Calculated properties

the gas-phase abstraction by CH3 from Cu(N,N'-dimethylacetamidinate), giving Cu(CH3NC(CH3)NCH2) + CH4 (Me-amd: N,N'-dimethylacetamidinate) was studied in transition-state theory with Eckart tunneling on ωB97M-V//ωB97X-D3(BJ) (remark: not checked against measurements; overstated, as the saddle lies below the reactants), where its log10(k∞/cm³ molecule⁻¹ s⁻¹) at 100 °C equals -11.2, its log10(k∞/cm³ molecule⁻¹ s⁻¹) at 200 °C equals -11.7, its log10(k∞/cm³ molecule⁻¹ s⁻¹) at 300 °C equals -12.0 and its log10(k∞/cm³ molecule⁻¹ s⁻¹) at 400 °C equals -12.2.